| Compound | Symmetry | System | Theory | Remark | Single-grain lattice thermal conductivity κl (a axis, 100 nm grain) [W m⁻¹ K⁻¹] | Lattice contribution to the thermal conductivity along b within one grain of size 100 nm [W m⁻¹ K⁻¹] | Intragrain lattice thermal conductivity along c for a grain size of 100 nm [W m⁻¹ K⁻¹] |
|---|---|---|---|---|---|---|---|
| Mg2Sn3O8 | P6_3mc | temp. 600 K | r2SCAN | - | 4.8 | 4.8 | 2.2 |
| PbO-type FeSe | - | temp. 300 K | r2SCAN+rVV10 | - | 6.2 | 6.2 | 0.73 |
| Ba3MgSi2 | Ibam | temp. 300 K | r2SCAN | - | 0.94 | 0.95 | 1.4 |
| CsNiF3 | R-3m | temp. 300 K | r2SCAN+U | - | 1.5 | 1.5 | 2.0 |
| TlErTe2 | R-3m | at 300 K | r2SCAN+rVV10 | - | 1.1 | 1.1 | 0.79 |
| RbCo2Se3 | Cmcm | at 300 K | r2SCAN | metallic, and in good metals electrons carry most of the heat; the lattice part leaves out scattering by electrons, so may be too high | 0.33 | 0.18 | 1.2 |
| Al2BiP | I-42d | at 600 K | r2SCAN+rVV10 | - | 3.4 | 3.4 | 3.1 |
| ordered Hf0.875Ti0.125O2 | P-1 | temp. 300 K | r2SCAN | - | 4.3 | 4.0 | 3.8 |
| La2O(CN2)2 | C2/c | temp. 600 K | r2SCAN | - | 1.6 | 1.6 | 1.6 |
| ZnBeSi2N4 | I-4 | temp. 300 K | r2SCAN | - | 19 | 19 | 20 |
| MgPTe3 | C2/m | temp. 300 K | r2SCAN+rVV10 | - | 2.1 | 2.0 | 0.50 |
| Ag2HgSnTe3S | Cm | temp. 300 K | r2SCAN+rVV10 | - | 0.30 | 0.33 | 0.32 |